crystal, symmetry, theory, remark, formation energy referenced to the Fm3̄m phases of NaBr and RbBr [meV/atom]
ordered Rb₀.₅Na₀.₅Br, "P4/mmm, #123", WC, doubtful: it includes the strain energy of another functional's geometry, 71.56